First-principles data

formula  system  theory  ZPE(TS) − ZPE(adsorbed state) [eV]  ZPE correction to the transition state energy, referenced to the separated reactants [eV]  zero-point vibrational contribution to ΔE_ads in the pre-reaction state [eV]  ΔZPE of reaction (separated reactants → product) [eV]
otherwise H-covered Si(001)-2×1 with rebonded SB steps  reaction GeH4(g) → GeH3* + H* (dissociative adsorption) at two neighbouring rebonded atoms at a step's foot (bare Ge and bare Ge), 4.73 nm² cell  r²SCAN+rVV10  -0.03  -0.02  0.01  0.04